RuCp2 adsorbed on fluorinated monoclinic ZrO2(-111), with 18.0 F per nm² (coverage 0.75 per nm², intact) was studied in r²SCAN+rVV10 (remark: the surface is metastable, as it has a lower form; a bond of the surface opens), where its minimum Ru-Zr distance between adsorbate Ru and surface Zr equals 2.86 Å, its minimum C-Zr distance between adsorbate C and surface Zr equals 2.74 Å, its largest Δr(Ru–C) upon adsorption equals 0.037 Å and its largest change in C-C bond length on adsorption equals 0.013 Å.